Calculated properties

| Crystal | Symmetry | System | Method | Direction-averaged surface stress (tensile positive) [N/m] |
|---|---|---|---|---|
| RhSi | P21/c | (10-2) surface, ending in Si over Rh | r2SCAN meta-GGA | -0.6 |
| Tl2CdSnTe4 | I-42m | (100) surface, ending in 2 Te over Tl2CdSn | r2SCAN+rVV10 | 0.3 |
| Mg2PdIn | P4/mmm | (100) surface, ending in half a plane of Mg over PdIn | r2SCAN meta-GGA | 1.3 |
| cubic InAs | F-43m, #216 | (100) slab, half a plane of In termination above As | r2SCAN+rVV10 | 0.4 |
| PdAsSe | P2₁3, #198 | (100) slab, AsSe termination above Pd | r2SCAN meta-GGA | 2.1 |
| Ruddlesden–Popper La₄Co₃O₁₀ | P2₁/c, #14 | (100) slab, O termination above La | r2SCAN meta-GGA | 1.9 |
| TiMnPd₆ | P4/mmm, #123 | (112) slab, TiMnPd₆ termination above TiMnPd₆ | r2SCAN meta-GGA | 1.3 |
| Hg(OH)F | P212121 | (010) surface, ending in OF over Hg2H2 | r2SCAN meta-GGA | 0.1 |
| Rb2WBr6 | C2/m | (110) surface, ending in RbBr3 over W | r2SCAN+U+rVV10 | 0.1 |
| Sc₃CoIn₂ | P4/mmm, #123 | (100) slab, half a plane of Sc termination above CoIn₂ | r2SCAN meta-GGA | 1.2 |
| Zr₃Se | P4₂/n, #86 | (100) slab, Zr termination above Se | r2SCAN meta-GGA | 2.2 |
| AgGaSe₂ | Pmn2₁, #31 | (010) slab, Se termination above Ag | r2SCAN+rVV10 | 0.6 |
| CaPtSi | Pnma, #62 | (101) slab, 2 Ca termination above Pt | r2SCAN meta-GGA | 1.1 |
| VPS₄ | C2/m, #12 | (11-1) slab, S termination above S, P and V | r2SCAN+rVV10 | 0.3 |
| La₂Ga₂Te | R-3m, #166 | (10-11) slab, La termination above Ga | r2SCAN+rVV10 | 0.6 |
| Sc(NH3)Br3 | P-1 | (010) surface, ending in Br over Br and H | r2SCAN+rVV10 | 0.1 |